Computed values

r2SCAN gives an O atom (bonded to 3 In; 2.77 Å from the defect) at an O vacancy holding one H (charge -1; as H on metal; the missing O was bonded to 2 In and 1 Ga; nearest metals Ga at 1.7 Å, In at 1.8 Å, In at 2.2 Å, Ga at 3.3 Å and Zn at 3.5 Å) in amorphous InGaZnO4 generated with a cooling rate of 3 K/ps (remark: not checked against measurements; a learned potential made the glass; it may ionize in a larger cell; metals trap two of the electrons, and in HSE06 such forms are almost never as stable as charge +1; without the cell's charged background, about 0.2 eV higher per unit of positive charge; with the core hole its sign may differ) an initial-state ΔBE(O 1s) vs. the O mean in the defect-free film of -0.30 eV and an initial-state O 1s core-level binding energy shift relative to the same atom in the defect-free structure of 0.16 eV.